Simulation summary

LuAsO4 (I41/a); derived from HSE06 and from the Bethe-Salpeter equation (on r2SCAN's bands); lowest singlet exciton energy (minimum HSE06 direct gap minus exciton binding energy) 5.44 eV